Calculated properties

[rev-vdW-DF2] BH3/Ir(111): ΔZPE of adsorption = -0.01 eV, total net Bader charge summed over the adsorbate atoms = 0.02 e, ΔΦ upon adsorption (1 adsorbate per 1.03 nm²) = -0.34 eV, harmonic ν_max of the adsorbate = 1781 1/cm
[ωB97M-V//ωB97X-D3(BJ)] gas-phase dissociation hfac → CF3CCHC(O)CF3 + O, parent molecule: the neutral radical of the hexafluoroacetylacetonato ligand (remark: not checked against measurements): bond dissociation energy at 0 K = 5.43 eV